Computed values

With HISS + one-dimensional multiphonon theory with HSE06 coupling, we obtain for N on O's site next to N on O's site in monoclinic HfO2 (P21/c) (on the O site with 3 Hf neighbours at a mean 2.08 Å and the O site with 3 Hf neighbours at a mean 2.08 Å, net spin 2 μB at charge +2 and 1 μB at charge +1) (remark: the spin is unsure; the host also self-traps holes; such values missed their lab check badly, and real capture can be far faster) a σp (direct multiphonon, 300 K, q = +1) of 2.8e-23 cm².